Computed values

Within transition-state theory on r2SCAN+rVV10, the reaction HfCp(NMe2)3 → Hf(NMe2)3* + C5H5* (HfCp(NMe2)3 = (cyclopentadienyl)tris(dimethylamido)hafnium) on bare (110) face of tungsten (in-plane cell area 1.13 nm², pressure of the gas 10 Pa) (remark: this method missed its lab check on sticking probabilities; a higher saddle may lie on the way; crowded by its periodic images; the adsorbed molecule has a nearly broken bond; the saddle may be that of another motion; with estimated vibrations) is found to have a log10 of the pre-exponential factor for the reaction from the adsorbed state in s⁻¹ at 250 °C of 10.8 and a log10 of the rate constant from the adsorbed state in s⁻¹ at 250 °C of -3.1.
gaseous [GaBr3]2 (name: gallium tribromide dimer) was studied in binary-encounter-Bethe (BEB) theory on Hartree-Fock orbitals with an ωB97M-V threshold (remark: not checked against measurements), where its total EI cross section (12 eV) equals 0.374 Å², its total EI cross section (15 eV) equals 4.13 Å², its total EI cross section (20 eV) equals 11.1 Å², its total EI cross section (30 eV) equals 19.4 Å², its total EI cross section (50 eV) equals 25.5 Å² and its total EI cross section (70 eV) equals 26.3 Å².
An O atom (bonded to 3 In; 2.76 Å from the defect) at interstitial H (charge +1; as a hydroxyl; nearest metals In at 2.6 Å, In at 2.7 Å, In at 2.8 Å, In at 2.9 Å and In at 3.1 Å) in amorphous form of In2O3 was studied in DFT (r2SCAN) (remark: such values missed their lab check; a learned potential made the glass), where its ¹⁷O C_Q equals 2.95 MHz and its ηQ equals 0.18.
Within transition-state theory on rev-vdW-DF2//r2SCAN+rVV10, (benzene)(1,3-cyclohexadiene)ruthenium adsorbed on AlN(0001) with 0.75 ML NH2 + 0.25 ML NH3 on the surface Al atoms (in-plane cell area 1.00 nm², pressure of the gas 10 Pa) (remark: not checked against measurements; the polar slab has an unscreened field) is found to have a log10 θ_mol,eq (fractional, non-reactive) at 250 °C of -9.0.
Within transition-state theory on r2SCAN+rVV10, the reaction O-H* + HfCl4 → O-HfCl3* + HCl on a-Ta2O5 with a surface OH coverage of 4.7 per nm² (in-plane cell area 1.27 nm², pressure of the gas 10 Pa) (remark: this method missed its lab check on sticking probabilities; a lower path may exist; one patch of a glass that a learned potential made; other bonds change too; the slab has a lower form; with estimated vibrations) is found to have a log10(net TOF / s⁻¹) at 150 °C, without competing reactions of 4.1, a log10(net TOF / s⁻¹) at 250 °C, without competing reactions of 4.1, a log10(net TOF / s⁻¹) at 350 °C, without competing reactions of 4.1 and a log10(net TOF / s⁻¹) at 450 °C, without competing reactions of 4.0.
Within HISS, O interstitial in low-density amorphous InGaZnO4 (4.75 g/cm³) (at a site where it rests at charge 0 as a peroxide ion, with O bonded to Zn at 1.96 Å, Ga at 2.13 Å, and O bonded to Zn at 2.02 Å, In at 2.16 Å) (remark: a learned potential made the glass; not checked against measurements, and a related check on crystals missed; a single hole may be bound too weakly; one site in one model) is found to have an effective correlation energy U_eff of 0.04 eV.
Within PBEsol on rescaled r2SCAN geometries, an unsupported nanowire of diameter 1.27 nm with its axis along [100], made of Al (aluminium) (Fm-3m) (32 atoms/cell, 300 K, I ∥ wire axis) (remark: not checked against measurements) is found to have a G_ball of 21.7 G₀, a specific ballistic conductance Gb/A of 1.30 ×10¹⁵ S/m², a (G_bal/A)/(G_bal/A)_bulk of 0.843 and a conductivity relative to bulk at the same constant relaxation time of 0.583.
Within r2SCAN with semicore states, a Ga atom (bonded to 4 O at 1.83 to 1.87 Å) (the highest in coupling of 3 such) in amorphous form of Ga2O3 (quenched sample no. 4, free of defects) (remark: such values missed their lab check; a learned potential made the glass) is found to have a ⁷¹Ga NMR quadrupolar coupling parameter C_Q of 34.0 MHz.
Within transition-state theory on r2SCAN+rVV10, bis(2,4-dimethylpentadienyl)ruthenium adsorbed on a full inhibitor layer of acetylacetone (enol) (bound by Hacac → C5H7O2* + ½ H2; 2.5 per nm²) on bare (0001) face of ruthenium (in-plane cell area 1.57 nm², pressure of the gas 10 Pa) (remark: not checked against measurements; with estimated vibrations) is found to have a log10 θ_mol,eq (fractional, non-reactive) at 250 °C of -7.7.
An O atom (bonded to 2 In and 1 Zn at 1.96 to 2.22 Å) in amorphous In-Ga-Zn oxide (In:Ga:Zn = 3:1:2) (defect-free, quenched sample 6) was studied in LAK on r2SCAN geometries (remark: such values missed their lab check; a learned potential made the glass; the sign means little, as η is near 1), where its ¹⁷O C_Q equals 4.23 MHz.
the reaction TiCpCl3* + H* → TiCpCl2* + HCl* on Al-terminated γ-TiAl(110) was studied in r2SCAN+rVV10//rev-vdW-DF2 (remark: this method puts whole depositions too far uphill; the energy of spin polarization is rev-vdW-DF2's; the slab's lower magnetic state isn't used), where its ΔE_rxn (species adsorbed separately) equals 0.84 eV.
gaseous AlMe2(SMe)⁻ (doublet, anion of: (methanethiolato)dimethylaluminium) was studied in ωB97X-D3(BJ), where its charge on the Al atom from Hirshfeld population analysis (HPA) equals 0.07 e, its net Hirshfeld charge of each methyl (CH3) ligand equals -0.34 e, its Hirshfeld charge on the methanethiolato ligand equals -0.40 e, its Hirshfeld spin population on the Al atom equals 0.73, its Hirshfeld ρs per Me ligand equals 0.09 and its Hirshfeld spin population on the methanethiolato ligand equals 0.10.